First-principles data

PBEsol predicts that fcc gold has a N(E) within ~0.2 eV of E_F of 0.296 states/eV per atom and a mean Fermi velocity ⟨v_F⟩ of 13.10 10⁵ m/s.
PBEsol predicts that Pd2Ni2SiGe3 (Pm) (+2.4% biaxial strain in the (001) plane) has a N(E) within ~0.2 eV of E_F of 0.280 states/eV per atom, a strain energy per atom of 9.085 meV per atom and a ⟨σ_∥⟩ (tension positive) of 3.912 GPa.
PBEsol gives rhombohedral Ti4C3N (R-3m) (lattice fixed to that of Zr4C3N) a N(E) within ~0.2 eV of E_F of 0.247 states/eV per atom.
r²SCAN gives TaW6 (I4/mmm) (+1.5% biaxial strain in the (001) plane, other dimensions held) (remark: doubtful) a N(E) within ~0.2 eV of E_F of 0.334 states/eV per atom.
r²SCAN gives rhombohedral PtCo3Si4 (R3) a N(E) within ~0.2 eV of E_F of 0.413 states/eV per atom.
PBE gives B2 rhodium aluminide (remark: doubtful) a N(E) within ~0.2 eV of E_F of 0.257 states/eV per atom.
LDA predicts that MgZn3S4 (Pm-3m) (at 10 GPa) (remark: doubtful) has a N(E) within ~0.2 eV of E_F of 0.103 states/eV per atom.
LDA predicts that a two-dimensional structure of nickelous oxide (-0.75% in-plane biaxial strain) has a N(E) within ~0.2 eV of E_F of 0.777 states/eV per atom, a DOS spin polarization near E_F of -32.39 % and a largest local magnetic moment (spin contribution) of 0.761 μ_B.
PBEsol gives tetragonal MnFeCo6 (P4/mmm) a N(E) within ~0.2 eV of E_F of 1.591 states/eV per atom, a DOS spin polarization near E_F of 2.44 % and a largest local magnetic moment (spin contribution) of 2.472 μ_B.
r²SCAN predicts that orthorhombic Ta2NbWMo2 (Cmm2) (biaxially strained by +1% in the (100) plane) has a N(E) within ~0.2 eV of E_F of 0.691 states/eV per atom, a strain energy per atom of 4.285 meV per atom and a ⟨σ_∥⟩ (tension positive) of 3.934 GPa.
r²SCAN predicts that hexagonal MnZnO2 (P-6m2) (remark: not the ground state) has a N(E) within ~0.2 eV of E_F of 0.104 states/eV per atom, a DOS spin polarization near E_F of 82.72 % and a largest local magnetic moment (spin contribution) of 4.480 μ_B.
revTPSS predicts that hexagonal close-packed columbium has a N(E) within ~0.2 eV of E_F of 1.389 states/eV per atom.
PBE gives trigonal Ga2Al2N3Sb (P3m1) a N(E) within ~0.2 eV of E_F of 0.161 states/eV per atom.
PBE+D3 gives AuCu3-type LaTl3 (remark: doubtful) a N(E) within ~0.2 eV of E_F of 0.496 states/eV per atom and a mean Fermi velocity ⟨v_F⟩ of 5.982 10⁵ m/s.
PBE gives tetragonal RbMoRuAs2 (I-4m2) (+2.4% axial strain in the [110] direction) a N(E) within ~0.2 eV of E_F of 0.635 states/eV per atom, a strain energy per atom of 2.259 meV per atom and a longitudinal stress in uniaxial tension (+) or compression (−) of 1.625 GPa.
PBEsol gives orthorhombic CoCuSi2 (Pmc21) (biaxially strained by +0.75% in the (001) plane) a N(E) within ~0.2 eV of E_F of 0.311 states/eV per atom and a ⟨σ_∥⟩ (tension positive) of 1.765 GPa.
PW91 predicts that hexagonal SnGe (P63/mmc) has a N(E) within ~0.2 eV of E_F of 0.517 states/eV per atom and a mean Fermi velocity ⟨v_F⟩ of 10.68 10⁵ m/s.
r²SCAN gives cubic elemental iron (Fm-3m) a N(E) within ~0.2 eV of E_F of 1.490 states/eV per atom and a mean Fermi velocity ⟨v_F⟩ of 4.009 10⁵ m/s.
PBEsol gives hexagonal Mn6GaSn (P-6m2) (spin polarisation off) (remark: doubtful) a N(E) within ~0.2 eV of E_F of 2.195 states/eV per atom and a total energy relative to the ferromagnetically initialized calculation of 128.1 meV per Mn atom.
PBEsol gives tetragonal Mn2Cu3 (I4/mmm) a N(E) within ~0.2 eV of E_F of 0.628 states/eV per atom, a DOS spin polarization near E_F of -42.02 % and a largest local magnetic moment (spin contribution) of 3.453 μ_B.
r²SCAN gives V2W3C2N3 (Pm) (+3% biaxial strain in the (001) plane, other dimensions held) a N(E) within ~0.2 eV of E_F of 0.211 states/eV per atom.
vdW-DF-cx predicts that HfSSe (P-6m2) (remark: doubtful) has a N(E) within ~0.2 eV of E_F of 0.161 states/eV per atom.
PBE gives tetragonal YPtSn2 (P4/mmm) a N(E) within ~0.2 eV of E_F of 0.495 states/eV per atom, a VRH shear modulus G of 24.24 GPa, a Young's modulus (Voigt–Reuss–Hill average) of 66.44 GPa, an elastic constant C11 of 110.5 GPa, an elastic constant C12 of 90.56 GPa and an elastic constant C13 of 63.71 GPa.
r2SCAN+rVV10 predicts that HfPtTe4 (P2/m) has a N(E) within ~0.2 eV of E_F of 0.289 states/eV per atom.